First-principles data

Within DFT (r2SCAN), Ge replacing In at a full screw dislocation in InP (indium(III) phosphide) in F-43m, #216 (Burgers vector 1/2⟨110⟩, line along ⟨110⟩, core structure: glide set, reconstructed with a double period, one defect per 16.7 Å of line) is found to have a d_NN(Ge), bulk, q = +1 of 2.38 Å and a net charge on the germanium atom from Löwdin population analysis, for the bulk defect with total charge +1 of 0.35 e.